AuCu3-type PuAl3: theory against experiment

Density: calculated: r²SCAN 7 g/cm³; PBEsol 7.245 g/cm³ | lab: 6.862 g/cm³ (cubic, form stable above 1483 K, X-ray density)
Lattice constant a: calculated: PBEsol 4.207 Å | lab: 4.262 Å (Cu3Au type)